DFT results

GeSi2O6 [P212121], (010) surface | r2SCAN meta-GGA | VBM depth below vacuum: 8.49 eV
(131̄)-oriented Lu1 O6 Ta1 Ti1 surface [P2₁/c] | r2SCAN meta-GGA | VBM depth below vacuum: 7.05 eV
(100)-oriented Se2 Te1 surface [C2] | r2SCAN+rVV10 | VBM depth below vacuum: 5.29 eV
(101̄0)-oriented Al3 C3 Lu2 N1 surface [P6₃/mmc] | r2SCAN meta-GGA | VBM depth below vacuum: 3.88 eV